Calculations on I-42d CuAlTe2(110) on I-42d AgInSe2(110) with r2SCAN+rVV10 yield a work of separation per unit interface area of 1.05 J/m2, a shortest interfacial contact distance of 2.38 Å and an interface dipole of -0.11 eV.
Calculations on orthorhombic PtSi(100) on a h-YInO3(11-20) substrate with r2SCAN+rVV10 (remark: this method failed a lab check: work of separation) yield a work of separation per unit area of 2.33 J/m2.
Calculations on a defect chalcopyrite ZnIn2Te4(100)/orthorhombic As2O5(100) stack with r2SCAN+rVV10 with HSE06 band edges yield a band offset VBM(ZnIn2Te4) − VBM(As2O5) of 3.19 eV and a band offset CBM(ZnIn2Te4) − CBM(As2O5) of 0.84 eV.
Calculations on I-42m Zr3GeO8(101) on Pnna BiTaO4(010) with r2SCAN+rVV10 yield a work of separation per unit area of 1.26 J/m2, a shortest interfacial contact distance of 2.07 Å and an interface dipole of 0.79 eV.
With HSE06 + SOC, we obtain for Cd0.9375Mg0.0625S0.5625Te0.4375/InAs on InAs(110) a band offset VBM(Cd0.9375Mg0.0625S0.5625Te0.4375) − VBM(InAs) of -0.544 eV, a computed band gap E_g of Cd0.9375Mg0.0625S0.5625Te0.4375 of 1.407 eV and a computed band gap E_g of InAs of 0.300 eV.
With r2SCAN+rVV10, we obtain for rock-salt MgO(100) on a cubic Si(100) substrate a shortest interfacial contact distance of 1.76 Å and an interface dipole of -2.59 eV.
Calculations on orthorhombic Cu3Sn(001) deposited on zinc-blende BeTe(100) with r2SCAN+rVV10 with HSE06 band edges (remark: this method failed a lab check: a barrier's change between two metals on one substrate) yield an n-type Schottky barrier height of 1.75 eV and a p-type Schottky barrier height of 0.64 eV.
Calculations on cubic TiW(111) [bcc (111)] on a trigonal MgI2(01-11) substrate with r2SCAN+rVV10 (remark: this method failed a lab check: work of separation) yield a work of separation per unit area of 1.27 J/m2.
With r2SCAN+rVV10, we obtain for cubic Fe(110) on a tetragonal Mn2Au(110) substrate a work of separation per unit area of 3.73 J/m2, a shortest interfacial contact distance of 2.57 Å and a contact potential of 0.20 eV.
Calculations on VPd3 on AlN(0001) with r²SCAN yield an interface energy E_int of 1.89 J/m2.
With r2SCAN with HSE06 band edges, we obtain for NbPd3 on c-BN(001) (remark: this method failed its lab check) an n-type Schottky barrier height of 3.01 eV and a p-type Schottky barrier height of 2.77 eV.
Calculations on R-3m Y2C(10-14) on P21 HfZrO4(001) [ferroelectric hafnia (100)] with r2SCAN+rVV10 (remark: this method failed a lab check: work of separation) yield a work of separation per unit area of 2.31 J/m2.
With r2SCAN+rVV10, we obtain for monoclinic ZrO2(11-1) on a bcc Nb(100) substrate (remark: this method missed its lab check) a bulk static dielectric constant of the film material along the film normal of 19.4 and an optical dielectric constant of the film's bulk crystal along the film normal of 4.82.
With r²SCAN, we obtain for the Zr0.6La0.4O1.8–4H-SiC interface (remark: a learned potential made the glass) a density ρ of the insulating film of 5.689 g/cm³ and a high-frequency dielectric constant of the insulator of 4.387.
Calculations on R-3m SnSb2Te4(0001) on R-3c Cr2O3(0001) with r2SCAN+rVV10 yield a work of separation per unit area of 0.51 J/m2, a shortest interfacial contact distance of 2.81 Å and an interface dipole of 0.09 eV.
With r2SCAN+rVV10 with HSE06 band edges, we obtain for cubic HfB12(111) deposited on trigonal CaMg2N2(0001) (remark: this method failed a lab check: a barrier's change between two metals on one substrate) an n-type Schottky barrier height of 2.06 eV and a p-type Schottky barrier height of 1.25 eV.
Calculations on trigonal Pr2O3(01-11) on a tetragonal CdAs2(100) substrate with r2SCAN+rVV10 yield a work of separation per unit area of 0.65 J/m2, a shortest interfacial contact distance of 2.19 Å and an interface dipole of -1.49 eV.
Calculations on AlxGa1−xAs (x = 0.875)/AlxGa1−xAs (x = 0.5), pseudomorphic on GaAs(001) with HSE06 + SOC yield a band offset CBM(Al0.5Ga0.5As) − CBM(Al0.875Ga0.125As) of 0.211 eV, a band offset VBM(Al0.875Ga0.125As) − VBM(Al0.5Ga0.5As) of -0.220 eV, a computed band gap E_g of Al0.875Ga0.125As of 1.965 eV and a computed band gap E_g of Al0.5Ga0.5As of 1.956 eV.
With r²SCAN, we obtain for AlCr/Al2O3 (remark: a learned potential made the glass; this method failed a lab check: effective work function on HfO₂) an effective work function (EWF) of 3.673 eV.
Calculations on hexagonal Ti5Si3(10-10) on a sillenite Bi12GeO20(110) substrate with r2SCAN+rVV10 (remark: this method failed a lab check: work of separation) yield a work of separation per unit area of 3.80 J/m2.
With r2SCAN+rVV10 with HSE06 band edges, we obtain for a tetragonal InGaSb2(001) [zincblende (100)]/tetragonal Sr2ZnN2(001) stack a band offset VBM(InGaSb2) − VBM(Sr2ZnN2) of 0.84 eV and a band offset CBM(InGaSb2) − CBM(Sr2ZnN2) of -0.67 eV.
With r2SCAN+rVV10, we obtain for P6/mmm SrAg5(0001) on P63/mmc WSe2(0001) a shortest interfacial contact distance of 2.83 Å and an interface dipole of 0.10 eV.
With r2SCAN+rVV10, we obtain for P63/mmc AuSn(10-10) on P4/mbm Ta3B2(111) a work of separation per unit area of 3.26 J/m2, a shortest interfacial contact distance of 2.40 Å and a contact potential of -0.03 eV.
Calculations on fcc Cu(110) on an α-Pt2Si(101) substrate with r2SCAN+rVV10 yield a work of separation per unit area of 3.38 J/m2, a shortest interfacial contact distance of 2.36 Å and a contact potential of -0.59 eV.
With r2SCAN with HSE06 band edges, we obtain for Ti3Cu4 on InP(001) (remark: this method failed its lab check) an n-type Schottky barrier height of 0.09 eV and a p-type Schottky barrier height of 1.25 eV.
With r2SCAN with HSE06 band edges, we obtain for NbNi3 on AlN(0001) (remark: this method failed its lab check) an n-type Schottky barrier height of 2.88 eV and a p-type Schottky barrier height of 2.73 eV.
With r2SCAN+rVV10 with HSE06 band edges, we obtain for monoclinic NbSb2(20-1) deposited on trigonal CaMg2N2(0001) (remark: this method failed a lab check: a barrier's change between two metals on one substrate) an n-type Schottky barrier height of 2.82 eV and a p-type Schottky barrier height of 0.48 eV.
With r2SCAN+rVV10, we obtain for TaN(10-10) [P-6m2] on a tetragonal Nb5Se4(110) substrate a work of separation per unit area of 1.14 J/m2, a shortest interfacial contact distance of 2.22 Å and a contact potential of 1.82 eV.
With r2SCAN+rVV10, we obtain for monolayer HfS2 contacted by Os(10-10) (remark: the sheet didn't stay whole) an unrelaxed separation energy per unit area of 1.822 J/m2, an out-of-plane spacing between the 2D layer and the electrode of 2.044 Å, a work function Φ of the contact of 5.206 eV and a vacuum level with the sheet relative to that without it of -0.119 eV.
With HSE06 + SOC, we obtain for InP/InxGa1−xP (x = 0.8125), pseudomorphic on InP(001) a band offset CBM(In0.8125Ga0.1875P) − CBM(InP) of 0.055 eV, a band offset VBM(InP) − VBM(In0.8125Ga0.1875P) of -0.071 eV, a computed band gap E_g of InP of 1.384 eV and a computed band gap E_g of In0.8125Ga0.1875P of 1.368 eV.
Calculations on hexagonal Cd(10-10) deposited on tetragonal CdSnP2(100) with r2SCAN+rVV10 with HSE06 band edges (remark: this method failed a lab check: a barrier's change between two metals on one substrate) yield an n-type Schottky barrier height of 0.37 eV and a p-type Schottky barrier height of 0.83 eV.
With r2SCAN+rVV10, we obtain for monoclinic Y2GeO5(10-1) on a cubic InSb(100) substrate a work of separation per unit area of 0.70 J/m2, a shortest interfacial contact distance of 2.23 Å and an interface dipole of -0.86 eV.